Computed values

bare CoSi2(111), ending in a Si-Co-Si trilayer, Cl atom (bonded to Si and Co of the surface) of reacted TiCl4 (split into Cl3Ti (on Co and Si) and Cl (on Co and Si)), coverage 0.91 per nm² by PBEsol ΔSCF on r2SCAN+rVV10 geometries (remark: its lab check passed, but had no case like this; other products may be lower) -> core-level Cl 2p3/2 binding energy (from the Fermi level, calibrated to one measured line) 198.98 eV
hydroxylated α-Al2O3(0001) surface with 15.3 bridging OH groups per nm², Cl atom (in AlCl2; bonded to Al; accepting an H bond from O; one of 2 alike) of the adsorbed product of the step O-H* + AlCl3 → O-AlCl2* + HCl, adsorbate coverage of 0.73 per nm² by HSE06 ΔSCF on r2SCAN+rVV10 geometries (remark: its lab check passed, but had no case like this; the product may have lower forms) -> core-level Cl 2p3/2 binding energy (from the vacuum level of the adsorbate-free surface, calibrated to one measured line) 202.32 eV